Computed values

Al₆P₅As in No. 21
functional: r²SCAN
direction-averaged hole mass mh (harmonic mean): 0.347 mₑ